Computed values

* Cu3In in I4/mmm, no. 139: r2SCAN+rVV10 density of states within about 0.2 eV of the Fermi energy 0.262 states/eV per atom, average Fermi velocity 12.90 10⁵ m/s
* Ir4As4Te3Se in R3, no. 146: DFT (LDA) calculated Eg 0.7 eV
* VCo3Al2 in P4/mmm, no. 123: DFT-r2SCAN density of states within about 0.4 eV of the Fermi energy 0.542 states/eV per atom, spin polarization near the Fermi level 69.31 %, frequency of the highest optical mode at Γ in the computed cell 373.9 1/cm, maximum local spin moment 1.022 μ_B
* Ba2SrIn in P4mm, no. 99: DFT-PBEsol electron-phonon resistivity at 300 K 84 μΩ-cm